compound & case & functional & remark & result \\
\hline
zb-GaN supercell with Zn substituted at 6.25% of the cation positions and 2.08% of the N positions emptied to compensate & fully relaxed Ga45Zn3N47 supercell, one special quasi-random structure & r²SCAN+rVV10 & - & mean Bader charge of Ga 1.65 e; mean Bader charge of Zn 1.04 e; mean Bader charge of N -1.64 e \\
the gas-phase reaction Mn(EtCp)2 → Mn(EtCp) + EtCp & - & ωB97M-V//PBE0-D3(BJ) & not checked against measurements; the functionals disagree widely; a ground state's spin is unsure & bond dissociation enthalpy at 298 K 305.5 kJ/mol; Gibbs energy of reaction at 298 K and 1 bar 234 kJ/mol; Gibbs energy of reaction at 500 K and 1 bar 184 kJ/mol; Gibbs energy of reaction at 700 K and 1 bar 136 kJ/mol \\
gas-phase silylation TS for TiI4 + Si2H6 → Ti(SiH3)I3 + SiH3I & singlet reaction channel & ωB97X-D3(BJ) & - & Ti-I distance (breaking bond) 2.72 Å; Ti-I Mayer bond order (breaking bond) 0.73; Si-Si distance (breaking bond) 2.73 Å; Si-Si Mayer bond order (breaking bond) 0.34; Ti-Si distance (forming bond) 2.51 Å; Ti-Si Mayer bond order (forming bond) 0.77 \\
reduced-density amorphous InGaZnO4 (ρ = 5.24 g cm⁻³) & Zn atom (neighbours O at 1.90, 1.95, 2.07 and 2.11 Å; H at 1.77 Å; nearest metal Ga at 2.91 Å; 1.77 Å from the defect) at interstitial H (charge 0; as H on metal; nearest metals Zn at 1.8 Å, In at 2.4 Å, Zn at 2.6 Å, In at 2.7 Å and Zn at 2.8 Å) & HSE06 on r²SCAN geometries & a learned potential made the glass; the structure isn't a minimum in HSE06; this form is never the stable one in HSE06 & net s spin on the atom (in its PAW sphere) -0.017 electrons; net p spin on the atom (in its PAW sphere) -0.002 electrons; net d spin on the atom (in its PAW sphere) 0.078 electrons \\